First-principles data

Calculations on ZrMn2GeC (space group No. 63) with DFT-r2SCAN yield a minimum Mn–C interatomic distance of 1.86 angstrom, a minimum Mn–Ge interatomic distance of 2.41 angstrom and a minimum Zr–C interatomic distance of 2.47 angstrom.
Calculations on TiRhCuGa (space group F-43m) with DFT-r2SCAN yield an ε1 at 633 nm of 1.0 and a dielectric loss factor ε″ at 633 nm wavelength of 24.
Calculations on La2MgRuO6 (space group No. 148) with r2SCAN shifted to the HSE06 gap yield a calculated energy difference ΔE (absorption onset minus band gap) of 0.19 eV, an energy at which direct absorption first reaches 10 per micrometre of 2.09 eV, a direct absorption coefficient at 589 nm of 22 per μm and an ideal PCE at 0.5 μm absorber thickness (direct transitions only) of 9.3 %.
With DFT-r2SCAN, we obtain for HfCoNi2 (space group P4/mmm) an electronic density of states N(EF) with SO coupling of 0.52 per eV per atom and a cohesion energy calculated with SO coupling of 5.28 eV atom⁻¹.
With r2SCAN+rVV10, we obtain for HfZrSeS5 (space group Pm) a C46 of 1.9 GPa.
Calculations on Ac(NO3)2Br (space group No. 15) with DFT-r2SCAN yield a calculated direct gap Eg^dir of 3.40 eV and a calculated band gap with SOC of 3.26 eV.
Calculations on Cu2PuS3 (space group No. 11) with r2SCAN+rVV10 yield a net spin moment of 0.67 Bohr magnetons per atom.
Calculations on HgMnTc2O8 (space group No. 164) with DFT-HSE06 yield a calculated direct gap Eg^dir of 2.01 eV and a calculated band gap with SOC of 1.95 eV.
Calculations on LiMn2(PO4)2·2H2O (space group No. 1) with r2SCAN+U yield a ΔEf of -2.02 eV atom⁻¹.
With DFT-r2SCAN, we obtain for Y2Ga3Al (space group No. 8) a ΔEf of -0.68 eV atom⁻¹.
With r2SCAN+U, we obtain for SrLa3Ti4O12 (space group No. 1) a K0 of 168 GPa.
With DFT-r2SCAN, we obtain for Cu2SnP2 (space group P-3m1) an electronic density of states N(EF) with SO coupling of 0.42 per eV per atom.
With DFT-r2SCAN, we obtain for CaScAgIn (space group No. 216) a cell volume per atom of 23.6 Å³/atom.
With DFT-r2SCAN, we obtain for Ta5Al3C (space group No. 193) a R(450 nm) of 51 %, a R(550 nm) of 54 %, a R(633 nm) of 54 % and a R(650 nm) of 53 %.
Calculations on Y7Ta3O18 (space group P-1) with r2SCAN shifted to the HSE06 gap yield a static refractive index n(0) of 2.03, an optical dielectric constant of 4.12, a RI at 589 nm of 2.07, a zero-frequency electronic birefringence Δn(0) of 0.038, a Δn at 589 nm of 0.043 and an Abbe number of 38.
With DFT-r2SCAN, we obtain for Ti4AlSi7 (space group No. 119) a bulk resistivity times mean free path along the axis where the product is largest of 59.1 ×10⁻¹⁶ Ω m².